Computed values

Formula  Symmetry  Theory  ρ [g/cm3]  Nearest-neighbor distance averaged over all atoms [Å]  Unit cell dimension a [Å]  Unit cell dimension c [Å]  Average nearest-neighbor distance at the 4-coordinate W site [Å]
K2WCl4I2  I4/mmm, no. 139  r²SCAN  3.864  2.729  7.227  10.82  2.365